crystal & case & theory & remark & minimum bond length from adsorbed-species fluorine to surface boron [Å] & max. Rh-F bond length (adsorbate) [Å] \\
\hline
RhF$_6$ adsorbed on Rh(111) with an B precoverage of 23.8 nm⁻² & 1.01 nm² cell & rev-vdW-DF2 & the surface itself rearranges; the layer rearranges into a lower form than its reference; an adsorbed state may be short-lived; the layer has a lower arrangement that the search missed & 1.35 & 2.33 \\